{"compound": "α-quartz GeO2", "space_group": "P3121", "system": "vacancy of Ge next to interstitial H, charge 0, spin 1/2, about C1 symmetry", "method": "r2SCAN on HSE06 geometries", "total spin population on the Ge atoms [electrons]": -0.01, "total spin population on the H atoms [electrons]": 0.00, "total spin population on the O atoms [electrons]": 1.01}
{"compound": "germanium (Ge)", "system": "lattice vacancy paired with hydrogen in an interstitial position, S = 1/2 center of roughly Cs symmetry in charge state -2, lattice constants from experiment", "method": "HSE06", "remark": "probably depends on the cell's size; sensitive to the k-mesh", "total spin population on the Ge atoms [electrons]": 0.97, "total spin population on the H atoms [electrons]": 0.03}
{"compound": "zinc blende Si0.5Ge0.5", "system": "vanadium at the silicon position, ordered alloy, defect charge -1, spin quantum number 1, close to Td", "method": "r2SCAN on HSE06 geometries", "total spin population on the Ge atoms [electrons]": -0.19, "total spin population on the Si atoms [electrons]": -0.01, "total spin population on the V atoms [electrons]": 2.19}